We ran transition-state theory on r2SCAN+rVV10 on the reaction Mo(PhEt)2 → C16H19Mo* + H* (by C-H scission; Mo(PhEt)2 = bis(ethylbenzene)molybdenum) at a full inhibitor layer of butanethiol (bound by BuSH → C4H9* + S* + ½ H2; 2.7 per nm²) on bare W(110) slab (1.48 nm² periodic slab, gas held at 10 Pa) (remark: not checked against measurements; a structure isn't fully relaxed; an unconfirmed saddle; assumes that the H is carried off; the inhibitors move aside, over an unknown barrier; with estimated vibrations) and found that its log10 of the net rate per site in s⁻¹, ignoring competing reactions (150 °C) is -6.8, its log10 of the net rate per site in s⁻¹, ignoring competing reactions (250 °C) is -6.1 and its log10 of the net rate per site in s⁻¹, ignoring competing reactions (350 °C) is -5.6.
We ran transition-state theory on rev-vdW-DF2//r2SCAN+rVV10 on the reaction GeH4 → GeH3* + H* (opening one of the surface's Si-O bonds) on dried amorphous SiO2, with strained, exposed Si and 1.4 free OH per nm² (1.45 nm² cell, gas at 10 Pa) (remark: this method missed its lab check on sticking probabilities; one patch of a glass that a learned potential made; the product can fall back, so it assumes a further step that takes 1 s; the slab has a lower form) and found that its log10 of the net rate per site in s⁻¹, ignoring competing reactions (150 °C) is -3.3, its log10 of the net rate per site in s⁻¹, ignoring competing reactions (250 °C) is -4.4, its log10 of the net rate per site in s⁻¹, ignoring competing reactions (350 °C) is -5.6 and its log10 of the net rate per site in s⁻¹, ignoring competing reactions (450 °C) is -6.5.
When CH3CCH* → CH2CCH* + H* on the Si-terminated TaSi2(10-12) surface is calculated with harmonic transition-state theory on rev-vdW-DF2 (remark: this method missed its lab check on barriers), the log10 of the forward rate constant in s⁻¹ (200 °C) is 7.1, the log10 of the forward rate constant in s⁻¹ (300 °C) is 8.1, the log10 of the forward rate constant in s⁻¹ (400 °C) is 8.7 and the log10 of the reaction probability per collision from the gas (300 °C) is 0.0.
When an O atom (bonded to 1 In, 1 Ga and 1 Zn; 1.96 Å from the defect) at an O vacancy holding two H (charge +2; as one H on metal and a hydroxyl; the missing O was bonded to 2 In, 1 Ga and 1 Zn; nearest metals Ga at 1.7 Å, Zn at 2.0 Å, In at 2.6 Å, In at 2.9 Å and Ga at 3.1 Å) in low-density amorphous InGaZnO4 (5.53 g/cm³) is calculated with r2SCAN (remark: such values missed their lab check; a learned potential made the glass), the quadrupole coupling C_Q of ¹⁷O is -4.55 MHz and the field-gradient asymmetry η is 0.83.
When interstitial Si (Si_i) in ceria (ceric oxide) is calculated with HSE06 (remark: a lower state may be missing; this method missed its lab check on levels), the zero phonon line (hole capture at charge +3) is 2.90 eV, the relaxation energy (hole capture at charge +3) is 0.97 eV, the mean phonon energy (hole capture at charge +3) is 65 meV, the lower bound on the Huang Rhys factor (hole capture at charge +3) is 14.9, the classical barrier to nonradiative capture (hole capture at charge +3) is 0.96 eV and the emission peak if radiative (hole capture at charge +3) is 1.93 eV.
We ran CCSD(T)//ωB97X-D3(BJ) on the gas-phase ion-pair formation e⁻ + FeCpH → FeH⁺ + Cp⁻ + e⁻ (remark: not checked against measurements) and found that its thermochemical threshold energy at 0 K is 9.66 eV.
When the first intermediate in the aqueous cleavage of the Si-N bond of Si(OH)3-NH2 (a cluster model of silicon nitride) by F⁻ (1 further explicit water, etchant at 1 mol/L, associative path; at this point: adduct) is calculated with B3LYP-D4/C-PCM, the Si-N distance (bond to the leaving group) is 1.754 Å, the Si-F distance (new bond) is 1.783 Å and the angle between the new bond and the bond to the leaving group is 88 degrees.
We ran r2SCAN+rVV10//rev-vdW-DF2 on the dissociation of adsorbed CH2C(C)CH2 into adsorbed CH2CC and CH2 on the Al-terminated RuAl(100) surface (remark: not checked against measurements) and found that its reaction energy (each species adsorbed separately) is 1.35 eV.
We ran CCSD(T)//ωB97X-D3(BJ) on gaseous IrHCl (name: chlorohydridoiridium) (remark: not checked against measurements; not a one-electron transition, so may not be a spectrum's first strong band) and found that its vertical electron affinity is 1.75 eV.
When a Si atom (in I3Si; bonded to 3 I, and to O of the surface) of reacted SiI4 (split into I3Si (on Al and O) and I (on Al)) on clean α-Al2O3(0001) (0.73 nm⁻² coverage) is calculated with r2SCAN+rVV10 (remark: other products may be lower), the shortest bond length Si-I is 2.43 Å, the longest bond length Si-I is 2.55 Å, the bond length Si-O (to the surface) is 1.56 Å and the height above the adsorbate-free surface's top heavy atom is 3.1 Å.
We ran LDA on Sc/Ta-codoped HfO2 in the antipolar Pbca phase, 12.5 cation% Sc and 12.5 cation% Ta (fully relaxed, single Hf24Sc4Ta4O64 SQS) (remark: not checked against measurements) and found that its shortest edge of the pseudocubic cell is 4.924 Å, its middle edge of the pseudocubic cell is 4.983 Å and its longest edge of the pseudocubic cell is 5.154 Å.
We ran r2SCAN+rVV10 on the reaction Ta(NMe2)5 → C10H29N5Ta* + H* (by C-H scission; Ta(NMe2)5 = pentakis(dimethylamido)tantalum) at a full inhibitor layer of acetic acid (bound by AcOH → C2H3O2* + ½ H2; 6.7 per nm²) on bare Cu(111) slab (supercell area of 1.48 nm²) (remark: the inhibitors move aside, over an unknown barrier) and found that its Bader charge of the reacting C atom at the transition state is 0.50 e and its Bader charge of the reacting H atom at the transition state is -0.18 e.
We ran PBEsol on an ordered alloy with Bi on 1 of 16 Si sites in Si (Fd-3m) (neutral Si15Bi cell of symmetry F-43m) and found that its mean lattice constant a (of the host's cell) is 5.513 Å.
We ran r2SCAN-D4/SMD//B3LYP-D4 with 12 explicit outer waters on the aqueous equilibrium [Pb(H2O)6]²⁺ + C6H5N3 ⇌ [Pb(C6H5N3)(H2O)4]²⁺ + 2 H2O (ligand, in any protonation state: benzotriazole) (remark: the same calculation in ωB97M-V/SMD missed its lab check; the method's mean absolute error on like measurements is 1.9 log units) and found that its log10 of the binding constant at 25 °C is 0.6.
When the N + Sc system (two neutral atoms in free space) (ΔE = E_pair − ΣE_atom, lowest electronic state identified) is calculated with scalar-relativistic Hartree-Fock (remark: not checked against measurements), the interaction energy (0.1 Å apart) is 10784.4 eV, the interaction energy (0.125 Å apart) is 7570.2 eV, the interaction energy (0.15 Å apart) is 5580.2 eV, the interaction energy (0.2 Å apart) is 3283.0 eV, the interaction energy (0.25 Å apart) is 2059.3 eV and the interaction energy (0.3 Å apart) is 1363.2 eV.
When the aqueous [CeCl2(OH)(H2O)5] complex (dodecahedral, doublet) is calculated with B3LYP-D4/C-PCM with no outer waters, the highest harmonic wavenumber is 3835 cm-1.
We ran harmonic transition-state theory on r2SCAN+rVV10//rev-vdW-DF2 on the surface reaction cyclo[CH2CH2CH2CH2CH2]* → cyclo[CH2CH2CH2CH2CH]* + H* over the Al-terminated (110) plane of Al3Ti (remark: the same calculation in rev-vdW-DF2 missed its lab check on barriers) and found that its log10 of the forward rate constant in s⁻¹ (200 °C) is -2.7, its log10 of the forward rate constant in s⁻¹ (300 °C) is -0.2, its log10 of the forward rate constant in s⁻¹ (400 °C) is 1.6, its log10 of the backward rate constant in s⁻¹ (300 °C, per site at unit coverages) is 5.0 and its log10 of the reaction probability per collision from the gas (300 °C) is -12.9.
We ran HSE06 on H interstitial near the amorphous SiO2/amorphous InGaZnO4 interface (5.3 Å from interface 1 in a-InGaZnO4, bonded to 1 O for q = +1 and to 1 Ga for q = -1, E_F at the VBM of a-InGaZnO4, relative to H2 molecules) (remark: one site in one model; not checked against measurements) and found that its formation energy (charge +1) is -2.97 eV and its formation energy (charge -1) is 4.02 eV.
We ran r2SCAN on an In atom (neighbours O at 2.05, 2.10, 2.14, 2.14 and 2.29 Å; nearest metal Ga at 2.95 Å; 4.74 Å from the defect) at an O vacancy (charge +1; the missing O was bonded to 1 In, 1 Ga and 2 Zn; nearest metals Ga at 1.7 Å, Zn at 2.1 Å, Zn at 2.2 Å, In at 2.4 Å and Zn at 3.5 Å) in amorphous In-Ga-Zn oxide (In:Ga:Zn = 4:2:3) (remark: a learned potential made the glass; this form is never the stable one in HSE06) and found that its net s spin on the atom (in its PAW sphere) is 0.004 electrons, its net p spin on the atom (in its PAW sphere) is 0.002 electrons and its net d spin on the atom (in its PAW sphere) is 0.000 electrons.
We ran ωB97X-D3(BJ) on gaseous PtS⁺ (quartet, cation of: platinum monosulfide) and found that its Hirshfeld charge on the Pt atom is 0.69 e, its Hirshfeld charge on the S atom is 0.31 e, its Hirshfeld spin population on the Pt atom is 1.39 and its Hirshfeld spin population on the S atom is 1.61.
We ran PBEsol ΔSCF on r2SCAN+rVV10 geometries on an O atom (in C3NiO3; bonded to C; O-C 1.14 Å) of the adsorbed product of the step Ni(CO)4 → Ni(CO)3* + CO* on Ru(0001) (clean surface) (0.99 nm⁻² coverage) (remark: its lab check passed, but had no case like this; the product may have lower forms) and found that its core-level O 1s binding energy (from the Fermi level, calibrated to one measured line) is 532.37 eV.
We ran r2SCAN+rVV10 on a rearranged form of bare β-Ga2O3(010), after adsorbing 15.3 HF per nm² (1.37 nm² cell) (remark: a rebuilt layer, which a real surface needn't reach) and found that its number of broken back bonds in the cell is 19.
When interstitial H in amorphous In-Zn-O with an In/Zn atomic ratio of 1/2 (charge: 0, H–Zn bonds: 1.66 Å and 1.80 Å, nearest O to H: 2.38 Å) is calculated with r2SCAN (remark: a learned potential made the glass), the Bader charge of H is -0.33 e.
When the reaction HCOOH* → CHOH* + O* on Mo(110) precovered with 10.7 O per nm² (1.12 nm² cell) is calculated with harmonic transition-state theory on optB88-vdW//rev-vdW-DF2 (remark: the same calculation in rev-vdW-DF2 missed its lab check on clean surfaces' barriers; the layer has a lower arrangement that the search missed; the barrier may be far too high, as the path may not begin at the reactant's lowest pose; counts from the reactant's rearranged layer; the top may be too high, as its layer is in a higher form than the reactant's), the log10 of the backward rate constant in s⁻¹ (300 °C, per site at unit coverages) is -5.5.